r2SCAN predicts that MoRu2 (space group No. 12) has a density of states within about 0.2 eV of the Fermi energy of 0.789 states/eV per atom.
r2SCAN+SOC predicts that InMg2SnSr(100) surface (space group No. 107) (4.7 Å thick film) has a density of states within about 0.2 eV of the Fermi energy of 0.495 states/eV per atom.